Task: estimate the r²SCAN+rVV10 result for amorphous Si-Ca-O (cation ratio Si:Ca = 51:49) (remark: a learned potential made the glass; this method failed its lab check; its conductivities tend to be low).
Answer: κAF at 100 K 0.460 W/(m·K), κAF at 150 K 0.614 W/(m·K), κAF at 200 K 0.710 W/(m·K), κAF at 250 K 0.774 W/(m·K), κAF at 400 K 0.880 W/(m·K) and κAF at 500 K 0.916 W/(m·K)

Task: estimate the r²SCAN+rVV10 result for amorphous germanium-sulfur (46 at.% Ge and 54 at.% S) (remark: a learned potential made the glass; this method failed its lab check; its conductivities tend to be low).
Answer: κAF at 100 K 0.202 W/(m·K), κAF at 150 K 0.227 W/(m·K), κAF at 200 K 0.239 W/(m·K), κAF at 250 K 0.245 W/(m·K), κAF at 400 K 0.253 W/(m·K) and κAF at 500 K 0.255 W/(m·K)

Task: estimate the r²SCAN+rVV10 result for amorphous Si-Al-B-O (cation ratio Si:Al:B = 56:30:14) (remark: a learned potential made the glass; this method failed its lab check; its conductivities tend to be low).
Answer: κAF at 600 K 1.11 W/(m·K)

Q: What does r²SCAN+rVV10 give for amorphous Al-Hf-Si-O (cation ratio Al:Hf:Si = 41:34:25) (remark: a learned potential made the glass; this method failed its lab check; its conductivities tend to be low)?
A: The κAF at 600 K is 0.970 W/(m·K).

Q: What does r²SCAN+rVV10 give for amorphous indium-tin-selenium (19 at.% In, 11 at.% Sn and 70 at.% Se) (remark: a learned potential made the glass; this method failed its lab check; its conductivities tend to be low)?
A: The κAF at 600 K is 0.177 W/(m·K).

Q: What does r²SCAN+rVV10 give for amorphous Sb40As20Te40 (remark: a learned potential made the glass; this method failed its lab check; its conductivities tend to be low)?
A: The κAF at 600 K is 0.163 W/(m·K).

Task: estimate the r²SCAN+rVV10 result for amorphous germanium-tellurium-selenium (34 at.% Ge, 35 at.% Te and 31 at.% Se) (remark: a learned potential made the glass; this method failed its lab check; its conductivities tend to be low).
Answer: κAF at 600 K 0.139 W/(m·K)

Task: estimate the r²SCAN+rVV10 result for amorphous silicon-antimony-tellurium (13 at.% Si, 32 at.% Sb and 55 at.% Te) (remark: a learned potential made the glass; this method failed its lab check; its conductivities tend to be low).
Answer: κAF at 600 K 0.133 W/(m·K)

Task: estimate the r²SCAN+rVV10 result for amorphous IGO (Ga:In = 68:32) (remark: a learned potential made the glass; this method failed its lab check; its conductivities tend to be low).
Answer: κAF at 600 K 0.925 W/(m·K)

Q: What does r²SCAN+rVV10 give for amorphous Zn56Ge30W14 oxide (remark: a learned potential made the glass; this method failed its lab check; its conductivities tend to be low)?
A: The κAF at 100 K is 0.384 W/(m·K), the κAF at 150 K is 0.487 W/(m·K), the κAF at 200 K is 0.553 W/(m·K), the κAF at 250 K is 0.599 W/(m·K), the κAF at 400 K is 0.673 W/(m·K) and the κAF at 500 K is 0.697 W/(m·K).

Q: What does r²SCAN+rVV10 give for amorphous Al-Hf-O (cation ratio Al:Hf = 71:29) (remark: a learned potential made the glass; this method failed its lab check; its conductivities tend to be low)?
A: The κAF at 600 K is 1.28 W/(m·K).

Task: estimate the r²SCAN+rVV10 result for amorphous tin-germanium-silicon-tellurium (12 at.% Sn, 29 at.% Ge, 9 at.% Si and 50 at.% Te) (remark: a learned potential made the glass; this method failed its lab check; its conductivities tend to be low).
Answer: κAF at 600 K 0.155 W/(m·K)

Q: What does r²SCAN+rVV10 give for amorphous Si-Zr-B-O (cation ratio Si:Zr:B = 56:23:21) (remark: a learned potential made the glass; this method failed its lab check; its conductivities tend to be low)?
A: The κAF at 100 K is 0.376 W/(m·K), the κAF at 150 K is 0.495 W/(m·K), the κAF at 200 K is 0.576 W/(m·K), the κAF at 250 K is 0.634 W/(m·K), the κAF at 400 K is 0.741 W/(m·K) and the κAF at 500 K is 0.782 W/(m·K).

Q: What does r²SCAN+rVV10 give for amorphous IGTO (Sn:In:Ga = 60:26:14) (remark: a learned potential made the glass; this method failed its lab check; its conductivities tend to be low)?
A: The κAF at 600 K is 0.939 W/(m·K).

Q: What does r²SCAN+rVV10 give for amorphous Lu-Hf-Ti-O (cation ratio Lu:Hf:Ti = 37:34:29) (remark: a learned potential made the glass; this method failed its lab check; its conductivities tend to be low)?
A: The κAF at 600 K is 0.899 W/(m·K).

Q: What does r²SCAN+rVV10 give for amorphous Hf-La-Ti-O (cation ratio Hf:La:Ti = 58:21:21) (remark: a learned potential made the glass; this method failed its lab check; its conductivities tend to be low)?
A: The κAF at 100 K is 0.400 W/(m·K), the κAF at 150 K is 0.550 W/(m·K), the κAF at 200 K is 0.664 W/(m·K), the κAF at 250 K is 0.747 W/(m·K), the κAF at 400 K is 0.881 W/(m·K) and the κAF at 500 K is 0.922 W/(m·K).